Task: estimate the PBE0-D3(BJ) result for the gas-phase reaction Ta(NEt)(OiPr)3 → Ta(NEt)H(OiPr)2 + Me2CO (remark: not checked against measurements; the saddle lies below the separated products).
Answer: single-step enthalpy barrier at 298 K 189.7 kJ mol⁻¹ and entropy of activation at 298 K and 1 bar (one step) 2 J/(mol K)

Q: What does HSE06 give for C_O in m-O2Zr (charge +1, spin 1/2, on the O site with 3 Zr at a mean 2.09 Å, about C1 symmetry, nucleus: Zr with 6 O at 2.08 to 2.26 Å and 1 C at 2.29 Å, 2.29 Å from the atom with the most spin) (remark: this charge is never the stable one; the isotropic part is numerically unsure by about 3 MHz; the isotropic part lacks core polarization)?
A: The smallest-magnitude principal value of the ⁹¹Zr hyperfine tensor is -5.49 MHz, the ⁹¹Zr principal hyperfine coupling constant of intermediate magnitude is -6.83 MHz and the largest-magnitude principal value of the ⁹¹Zr hyperfine tensor is -11.5 MHz.

Q: What does PBEsol give for B-steps, running along a close-packed direction with triangular microfacets, on the (111) surface of NiSi2 (fluorite structure, unreconstructed, terrace ending in a whole Si-Ni-Si layer, one layer high, from the vicinal (110) surface with terraces 4.4 Å wide, third lowest-energy edge termination in PBEsol at midway chemical potentials, whose least coordinated atom is Si with 3 neighbours, with 1 more Si atom per period than the crystal and its terraces would have, for the Si atom with 9 neighbours within 2.80 Å)?
A: The outward relaxation perpendicular to the vicinal surface relative to the bulk-terminated position is 0.10 Å and the average bond length change relative to bulk is -0.9 %.

Q: What does HSE06+D3(BJ)//r²SCAN+rVV10 give for a single Cu adatom on monolayer 1T-PtSe2 (remark: the same calculation in r2SCAN+rVV10 missed its lab check on metal adatoms; may depend on the cell and k-mesh)?
A: The Eb of the adatom relative to the free atom (negative = bound) is -1.757 eV.

Q: What does B2GP-PLYP-D3(BJ)//ωB97X-D3(BJ) give for the gas-phase dissociation (CF3)2C=CH2 → (CF3)2CCH + H (parent molecule: hexafluoroisobutene) (remark: not checked against measurements)?
A: The bond cleavage energy at 0 K is 4.81 eV.

Q: What does r²SCAN+rVV10 give for the band of the rock of CH3 bonded to N (mixed with the antisymmetric Hf-N stretch of N bonded to two C and Hf; the 3rd highest in wavenumber of 3 such; 2 modes per cell) at the reacting site after the step N-H* + Hf(NMe2)4 → N-Hf(NMe2)3* + HNMe2 on β-Si3N4(0001) with NH2 and NH coverages of 6.0 and 6.0 nm⁻² (cell area 1.5 nm²) (remark: such values missed their lab check in r2SCAN+rVV10; the product may have lower forms)?
A: The intensity-weighted average harmonic wavenumber is 517 cm-1 and the harmonic wavenumber after deuteration (H → D) is 450 cm-1.

Q: What does HSE06 give for Mo_Hf in monoclinic HfO2 (P21/c, monoclinic) (charge -2, spin 1, about C1 symmetry, nucleus: O with 3 Hf at 2.07 to 2.12 Å, 2.65 Å from the atom with the most spin) (remark: this charge is never the stable one)?
A: The isotropic ¹⁷O hyperfine constant A_iso is -19.7 MHz, the oxygen-17 anisotropic hyperfine constant b, defined by A∥ = a + 2b is -2.80 MHz, the electric quadrupole interaction constant eQV_zz/h of O-17 is 1.58 MHz, the nuclear quadrupole coupling asymmetry η is 0.43, the Voronoi atomic spin population ρ is 0.051 electrons and the s contribution to the site's PAW-sphere spin magnetisation is 0.004 electrons.

Task: estimate the harmonic transition-state theory on r²SCAN+rVV10//rev-vdW-DF2 result for the elementary step W(OH)Cl4* + * → WOCl4* + H* on tetragonal WSi2(112) with Si termination (remark: the same calculation in rev-vdW-DF2 missed its lab check on barriers; only an estimate, as no saddle converged).
Answer: 300 °C reverse rate constant per site at unit coverages, log10(k/s⁻¹) 1.7

Task: estimate the r²SCAN+rVV10 result for the reaction O-H* + (O)2Sn(NMe2)2* → (O)3Sn(NMe2)* + HNMe2 (later ligand exchange; following O-H* + Sn(NMe2)4 → O-Sn(NMe2)3* + HNMe2 and then O-H* + O-Sn(NMe2)3* → (O)2Sn(NMe2)2* + HNMe2; the grafted Sn is bonded to two O of the surface) on a-SiO2 surface, OH coverage 4.1 nm⁻² (1.45 nm² surface cell) (remark: one patch of a glass that a learned potential made).
Answer: TS distance between the H and N atoms that become bonded 1.43 Å, TS distance between the Sn and O atoms that become bonded 2.85 Å, TS bond length of the O–H bond that is cleaved 1.08 Å, TS bond length of the Sn–N bond that is cleaved 2.10 Å and lower bound on the imaginary frequency of the transition state 67 cm-1

Q: What does rev-vdW-DF2 give for the bond scission of adsorbed SiH2 that gives SiH* and H* on cobalt (0001) (remark: this method missed its lab check; no saddle was found on the path)?
A: The top of the proposed energy profile, referenced to the adsorbed reactant is 0.48 eV.

Task: estimate the r²SCAN+rVV10 result for wurtzite AlN with Ga on 16.7% of the cation sites (stress-free, one quasi-random Al40Ga8N48 cell).
Answer: average Bader charge of Al 2.50 e, average Bader charge of Ga 1.66 e and average Bader charge of N -2.36 e

Q: What does ωB97M-V//ωB97X-D3(BJ) give for the gas-phase dissociation ZrClBr⁺ → ZrCl⁺ + Br (remark: not checked against measurements)?
A: The ΔE_diss(0 K) is 3.97 eV.

Q: What does B3LYP-D4/C-PCM give for the third transition state in the aqueous cleavage of the Si-O bond of Si(OH)3-OH by NH2OH (by its O) (3 further explicit waters, etchant at 1 mol/L, associative path; at this point: Si-O breaks)?
A: The Si–O distance to the leaving group is 2.200 Å and the imaginary frequency (absolute value) is 110 cm-1.

Q: What does ωB97M-V//ωB97X-D3(BJ) give for the gas-phase dissociative electron attachment e⁻ + AlH(OMe)2 → AlH(OMe)⁻ + OCH3 (remark: not checked against measurements)?
A: The 0 K thermochemical threshold energy is 3.74 eV.

Q: What does r²SCAN+rVV10 give for B2H6 adsorbed on (2×1)-reconstructed Si0.5Ge0.5(100) with each dimer atom capped by one Cl (1.22 nm² supercell) (remark: not checked against measurements; one random arrangement of the alloy)?
A: The ΔE_ads for the molecularly adsorbed state (negative = stable) is -0.19 eV.

Task: estimate the r2SCAN result for the 12 O atoms (those within 4 Å of the defect) at interstitial H (charge -1; as H on metal; nearest metals In at 1.9 Å, In at 1.9 Å, Ga at 2.8 Å, Ga at 2.9 Å and In at 3.2 Å) in amorphous In-Ga-Zn-O (In:Ga:Zn = 4:2:3) (remark: not checked against measurements; a learned potential made the glass; usually not the lowest form at this charge; without the cell's charged background, about 0.2 eV higher per unit of positive charge).
Answer: average initial-state O 1s core-level binding energy shift relative to the same atoms in the defect-free structure -0.15 eV

Q: What does optB88-vdW//rev-vdW-DF2 give for an adlayer of atomic N on Co/Si-terminated CoSi(100) (1.17 nm² cell) (remark: not checked against measurements; lies above a mixture of thinner and denser layers in rev-vdW-DF2)?
A: The mean reaction energy per adsorbate for forming the adlayer from N2(g), at 5.1 nm⁻² is 0.09 eV.

Task: estimate the LDA result for vacancy-compensated Ga-doped Pca2₁ Hf0.5Zr0.5O2, Ga on 12.5% of cation sites and vacancies on 3.12% of O sites ((111) film, +2% epitaxial strain, one Hf14Zr14Ga4O62 SQS supercell) (remark: not checked against measurements; the polar phase is strongly distorted).
Answer: computed bandgap energy (counting any defect levels) 3.62 eV

Q: What does ωB97M-V/SMD//B3LYP-D4 give for the second transition state in the aqueous cleavage of the Si-N bond of Si(OH)3-N(SiH3)2 (a cluster model of silicon nitride) by HF with acetic acid (3 further explicit waters, etchant at 1 mol/L, its parts already together, associative path; at this point: 2 H transfers)?
A: The Wiberg bond index (WBI) for the Si-N bond to the departing group is 0.53, the IAO partial charge of the central Si is 1.85 e and the leaving-nitrogen IAO charge is -1.29 e.

Q: What does DD-PBE0 on HSE06 geometries give for an As_Si-v_C pair in 4H-CSi (4H polytype, charge +2, spin 1/2, on the hexagonal site of C and the hexagonal site of Si, about C3v symmetry, nucleus: As with 3 C at 1.95 Å, part of the defect and with the most spin) (remark: the isotropic part lacks core polarization)?
A: The isotropic part of the ⁷⁵As hyperfine interaction is 1179 MHz and the ⁷⁵As dipolar hyperfine coupling A_dip (A∥ = A_iso + 2A_dip) is 87.0 MHz.

Task: estimate the r²SCAN on r²SCAN+rVV10 geometries result for a surface O atom (bonded to 2 Mo, and to Hf of the adsorbate; 0.5 Å above the adsorbate-free surface's top heavy atom) beside the adsorbed product of the step HfCl4 → HfCl3* + Cl* on Mo(110), with half a layer of O in threefold hollows (2×1) (coverage 0.89 per nm²) (remark: the product may have lower forms).
Answer: ground-state q_Bader(O) -1.18 e and Bader charge on core-ionised O, counting the hole's positive charge -0.78 e

Task: estimate the transition-state theory on rev-vdW-DF2//r²SCAN+rVV10 result for the reaction HfI4 → HfI3* + I* on amorphous Al2O3 with 7.2×10¹⁴ OH/cm² (1.11 nm² supercell, gas pressure 10 Pa) (remark: this method missed its lab check on sticking probabilities; includes a surface proton's move; one patch of a glass that a learned potential made; other bonds change too; the product can fall back, so it assumes a further step that takes 1 s; the slab has a lower form).
Answer: log10(r_net / s⁻¹) per site at 150 °C, competing reactions neglected -2.0, log10(r_net / s⁻¹) per site at 250 °C, competing reactions neglected -1.7, log10(r_net / s⁻¹) per site at 350 °C, competing reactions neglected -1.7 and log10(r_net / s⁻¹) per site at 450 °C, competing reactions neglected -3.3

Task: estimate the optB88-vdW//rev-vdW-DF2 result for CH3C(CH2)N(ads) → CH3CCH2(ads) + N(ads) on Al-terminated θ-phase CuAl2(001) (remark: not checked against measurements).
Answer: reaction energy with each species adsorbed separately -0.60 eV

Task: estimate the LAK on r²SCAN geometries result for an H atom (neighbours In at 1.87 Å (which has 5 O), In at 1.92 Å (5 O); nearest O at 2.31 and 2.58 Å) at an O vacancy holding one H (charge 0; as H on metal; the missing O was bonded to 4 In; nearest metals In at 1.9 Å, In at 2.0 Å, In at 2.4 Å, In at 3.8 Å and In at 3.8 Å) in amorphous In-Ga oxide (In:Ga = 3:1) (remark: a learned potential made the glass; it may ionize in a larger cell; this form is never the stable one in HSE06).
Answer: atomic s spin population ρs in the PAW sphere 0.005 electrons

Q: What does HSE06 on r²SCAN geometries give for a Ga atom (bonded to 5 O; 3.15 Å from the defect) at an O vacancy (charge +2; the missing O was bonded to 2 In and 1 Ga; nearest metals Ga at 2.4 Å, In at 2.6 Å, Ga at 3.2 Å, In at 3.3 Å and Zn at 3.4 Å) in amorphous In-Ga-Zn oxide (In:Ga:Zn = 3:1:2) (remark: such values missed their lab check; a learned potential made the glass)?
A: The quadrupole interaction constant C_Q of the ⁷¹Ga nucleus is 21.4 MHz.

Q: What does r²SCAN+rVV10 give for the reaction HfCl4 → HfCl3* + Cl* at a full inhibitor layer of (dimethylamino)dimethyl(octyl)silane (bound by SiMe2(nOct)(NMe2) → SiC12H28N* + ½ H2; 1.3 per nm²) on bare copper(111) (1.48 nm² supercell) (remark: the inhibitors move aside, over an unknown barrier)?
A: The QTAIM charge of the reacting Cu atom at the transition state is 0.10 e, the QTAIM charge of the reacting Hf atom at the transition state is 2.17 e and the QTAIM charge of the reacting Cl atom at the transition state is -0.61 e.

Task: estimate the r2SCAN result for an O atom (bonded to 4 Zn; 3.92 Å from the defect) at an O vacancy holding one H (charge +1; as H on metal; the missing O was bonded to 1 In and 3 Zn; nearest metals Zn at 1.7 Å, In at 2.2 Å, Zn at 2.4 Å, Zn at 2.5 Å and In at 3.3 Å) in amorphous InZnO_x (In/Zn = 1/1) (remark: not checked against measurements; a learned potential made the glass; without the cell's charged background, about 0.2 eV higher per unit of positive charge; with the core hole its sign may differ).
Answer: initial-state ΔBE(O 1s) vs. the O mean in the defect-free film -0.15 eV and initial-state O 1s core-level shift (CLS) from the same atom's binding energy in the pristine structure 0.04 eV

Q: What does r2SCAN give for c-Ge (Fd-3m) at a substitutional As doping level of 3.4×10²⁰ cm⁻³ (atomic fraction 0.781%) (periodic arrangement of neutral dopant atoms, undoped bulk r2SCAN cell dimensions, without spin-orbit coupling, E_CBM evaluated at L) (remark: the same calculation in HSE06 missed its lab check; the band edge that is followed isn't the host's outermost in this method)?
A: The computed ΔEg on doping (host-like band edges) is -0.023 eV.

Q: What does harmonic transition-state theory on RPBE//rev-vdW-DF2 give for the reaction AlCpCl* → AlCl* + (Cp)* on Al/Co-terminated CoAl(110)?
A: The lg(k_fwd/s⁻¹) at 200 °C is 9.7, the lg(k_fwd/s⁻¹) at 300 °C is 10.4, the lg(k_fwd/s⁻¹) at 400 °C is 10.8 and the 300 °C reverse rate constant per site at unit coverages, log10(k/s⁻¹) is 10.5.

Q: What does HSE06 + transition-state theory with r²SCAN prefactors give for oxygen vacancy in amorphous In–Zn–O (In:Zn = 1:3) (model 5 (153 atoms/cell)) (remark: a learned potential made the glass; not checked against measurements)?
A: The common logarithm of the defect's diffusion coefficient in cm² s⁻¹, charge state +2, 100 °C is -16.1, the common logarithm of the defect's diffusion coefficient in cm² s⁻¹, charge state +2, 200 °C is -12.8, the common logarithm of the defect's diffusion coefficient in cm² s⁻¹, charge state +2, 300 °C is -10.6 and the common logarithm of the defect's diffusion coefficient in cm² s⁻¹, charge state +2, 400 °C is -9.1.

Q: What does r²SCAN molecular dynamics give for one impact of a neutral 14.3 eV Xe atom on bare Pt(111) slab (approach at 45° from perpendicular, extrapolated incoming path passing two first-layer Pt atoms at 1.59 and 1.69 Å, target temperature 0 K, depth increasing inward from the highest host atom) (remark: one trajectory, not a mean)?
A: The E_kin,slab(t = 83.9 fs) is 0.88 eV, the E_kin,slab(t = 91.2 fs) is 1.90 eV, the E_kin,slab(t = 130.7 fs) is 2.91 eV, the E_kin,slab(t = 168.8 fs) is 2.71 eV, the E_kin,slab(t = 224.5 fs) is 1.80 eV and the E_kin,slab(t = 261.6 fs) is 1.90 eV.

Task: estimate the r2SCAN result for interstitial W in YAG (Y3Al5O12) (Ia-3d) (remark: this charge state isn't settled).
Answer: tungsten Bader net charge at a total defect charge of +3 1.92 e and tungsten Bader net charge at a total defect charge of +2 1.37 e